Computed values

## Co [P63/mmc], randomly placed interstitial H atoms, 3.1 per 100 lattice sites, begun with parallel moments, atoms at rest, averaged over directions, two spin channels in parallel
PBEsol + Kubo-Greenwood results
remark: not checked against measurements; the extrapolation to zero broadening is over 20% unsure; may be somewhat high, as the method gives the perfect crystal a resistivity too; spin mixing could raise it; functionals differ widely on it
residual (zero-temperature) resistivity: 3.3 μΩ-cm
residual electrical resistivity normalized by defect concentration: 1.1 μΩ cm per % of sites